Simulation summary

Crystal	Symmetry	System	Theory	Computed band gap [eV]	measured
laitakarite (Bi4Se2S)	-	pressurized to 1.5 GPa	LDA (VWN)	0.00	-
AgCd2AlSe4	I-4	at 2 GPa	WC	0.66	-
ordered V3W0.5Mo0.5	Amm2, No. 38	-	vdW-DF2	0.00	-
In1 S1	Fmm2, No. 42	-	vdW-DF3-opt2	0.62	In1 S1 (orthorhombic, Pnnm): band gap 1.9 eV
Ca4Al3CoO10	C2	-	HSEsol	2.45	-
Cl6 In1 Rb1 Sn1	P312, No. 149	-	HISS	4.39	-
BaN2	C2/c	-	r2SCAN+SOC	0.00	-
Bi2 O4 Sr1	R-3m, No. 166	-	evGW0@r2SCAN	3.32	-